DFT results

r2SCAN predicts that the (1 0 1) TiNiCu2 surface (space group P4/nmm) (film 8.8 angstroms in thickness) has a calculated band gap of 0.00 eV.